Q: What does PBE give for AlGaP2 in P3m1 (2 + 2 superlattice)?
A: The crystal density is 3.158 g cm⁻³, the average nearest-neighbor distance is 2.381 Å, the lattice constant a is 3.884 Å, the lattice constant c is 12.77 Å, the mean bond length at the Al site for 4-fold coordination is 2.382 Å and the mean bond length at the Ga site for 4-fold coordination is 2.386 Å.